DFT results

Compound	Case	Method	Remark	Result
aqueous-phase Si–H scission by OH⁻ in the SiH(SiH3)2-H cluster model of Si	plus 2 explicit H2O, etchant conc. 1 M, proceeding associatively on a path other than the lowest found	PBE0-D3(BJ)/SMD//B3LYP-D4	this method missed its lab check	ΔG‡(25 °C, largest rise from reactants or any earlier minimum) 61.0 kJ mol⁻¹
aqueous Ge-O scission with F⁻ as the etching species (Ge(OGeH3)(OH)2-OGeH3 cluster for GeO2)	plus 3 explicit H2O, etchant conc. 1 M, proceeding associatively	LC-ωPBE-D3(BJ)/SMD//B3LYP-D4	this method missed its lab check	ΔG‡(25 °C, largest rise from reactants or any earlier minimum) 77.6 kJ mol⁻¹; log₁₀(k_TST/s⁻¹) per bond (25 °C, [etchant] = 1 M) -0.8
H2SO4-mediated Si–O bond scission in the SiO2 model cluster Si(OSiH3)2(OH)-OSiH3 in water	associative route in 1 M pre-associated etchant with 3 extra explicit solvent waters	ωB97M-V/C-PCM//B3LYP-D4	this method missed its lab check	ΔG‡(25 °C, largest rise from reactants or any earlier minimum) 68.3 kJ mol⁻¹; log10(k_Eyring/s⁻¹) per bond at 25 °C with 1 mol/L pre-associated etchant 0.8
the aqueous cleavage of the Si-N bond of Si(NHSiH3)3-NH2 (a cluster model of silicon nitride) by water (helped by HF)	3 further explicit waters, etchant at 1 mol/L, associative path	r2SCAN-D4/SMD//B3LYP-D4	this method missed its lab check; ωB97M-V's Si-N barriers are far below those from measured etch rates	maximum Gibbs energy rise from the reactants or any on- or off-path minimum to a later transition state at 25 °C 82.1 kJ mol⁻¹; log₁₀(k_TST/s⁻¹) per bond (25 °C, [etchant] = 1 M) -1.6
Ge–H bond oxidation in GeH(GeH3)2-H (germanium cluster model) by aqueous peracetic acid (PAA)	extra explicit H2O: 3, etchant: 1 mol/L, mechanism: one-step oxidation	LC-ωPBE-D3(BJ)/SMD//B3LYP-D4	this method missed its lab check; B3LYP-D4 and ωB97M-V disagree, so the saddle may be misplaced; ωB97M-V's barriers for Ge and SiGe are far above those from measured etch rates	ΔG‡(25 °C, largest rise from reactants or any earlier minimum) 143.0 kJ mol⁻¹; log₁₀(k_TST/s⁻¹) per bond (25 °C, [etchant] = 1 M) -12.3
Si-N bond breaking by H2O (aqueous, Si3N4 cluster model Si(NH2)F2-NHSiH3)	3 additional explicit water molecules, pure water, associative pathway, not the lowest one found	LC-ωPBE-D3(BJ)/SMD//B3LYP-D4	this method missed its lab check; the vibrations don't confirm a saddle; ωB97M-V's Si-N barriers are far below those from measured etch rates	ΔG‡(25 °C, largest rise from reactants or any earlier minimum) 68.5 kJ mol⁻¹
aqueous-phase scission of the Si-O linkage by HF in the Si(CH3)(OH)2-OSi(OH)3 cluster representing a low-κ SiCOH dielectric	plus 3 explicit H2O, etchant conc. 1 M, proceeding associatively on a path other than the lowest found	ωB97M-V/SMD//B3LYP-D4	this method missed its lab check	ΔG‡(25 °C, largest rise from reactants or any earlier minimum) 76.9 kJ mol⁻¹
the aqueous cleavage of the Si-H bond of SiH2(SiH3)-H (a cluster model of silicon) by F⁻	3 further explicit waters, etchant at 1 mol/L, associative path	LC-ωPBE-D3(BJ)/SMD//B3LYP-D4	this method missed its lab check	ΔG‡(25 °C, largest rise from reactants or any earlier minimum) 118.6 kJ mol⁻¹; log₁₀(k_TST/s⁻¹) per bond (25 °C, [etchant] = 1 M) -8.0
H3PO4-mediated Si–O bond scission in the SiO2 model cluster Si(OSiH3)(OH)2-OSiH3 in water	plus 3 explicit H2O, etchant conc. 1 M, proceeding associatively on a path other than the lowest found	ωB97M-V/SMD//B3LYP-D4	this method missed its lab check	ΔG‡(25 °C, largest rise from reactants or any earlier minimum) 84.4 kJ mol⁻¹
aqueous cleavage of the Ti-N bond of Ti(NH2)3-NHTi(NH2)3 (a cluster model of a nitrogen-rich nitride of Ti) by HF	3 extra explicit H2O, [etchant] = 1 M, incoming ligand coordinates to the metal first	ωB97M-V/C-PCM//B3LYP-D4	this method missed its lab check; the metal has fewer neighbors than in many solids, so may react far more easily than its film; the metal may hold too few waters; ωB97M-V's barriers on metals are below measured ones; forms with a further bridge, which can be much lower, were left out	maximum Gibbs energy rise from the reactants or any on- or off-path minimum to a later transition state at 25 °C 29.3 kJ mol⁻¹; log₁₀(k_TST/s⁻¹) per bond (25 °C, [etchant] = 1 M) 7.7
aqueous cleavage of the Si-O bond of Si(OPO(OH)2)(OSiH3)2-OSiH3 (a cluster model of SiO2) by F⁻	plus 3 explicit H2O, etchant conc. 1 M, proceeding associatively	ωB97M-V/C-PCM//B3LYP-D4	this method missed its lab check	ΔG‡(25 °C, largest rise from reactants or any earlier minimum) 18.5 kJ mol⁻¹; log₁₀(k_TST/s⁻¹) per bond (25 °C, [etchant] = 1 M) 9.6
the aqueous cleavage of the Ge-O bond of Ge(OH)3-OGe(OH)3 (a cluster model of GeO2) by water	3 further explicit waters, in pure water, associative path	PBE0-D3(BJ)/SMD//B3LYP-D4	this method missed its lab check	ΔG‡(25 °C, largest rise from reactants or any earlier minimum) 49.1 kJ mol⁻¹; per-bond log10 TST rate (rate in s⁻¹) in water alone at T = 25 °C 4.2